Computed values

At the binary-encounter-Bethe (BEB) theory on Hartree-Fock orbitals with an ωB97M-V threshold level, gaseous NbMe3 (name: trimethylniobium) (remark: not checked against measurements; Hartree-Fock's electronic state may differ from DFT's) shows a 8 eV total electron ionisation (EI) cross-section of 0.166 Å², a 10 eV total electron ionisation (EI) cross-section of 0.542 Å², a 12 eV total electron ionisation (EI) cross-section of 1.35 Å², a 15 eV total electron ionisation (EI) cross-section of 2.99 Å², a 20 eV total electron ionisation (EI) cross-section of 6.56 Å² and a 30 eV total electron ionisation (EI) cross-section of 11.0 Å².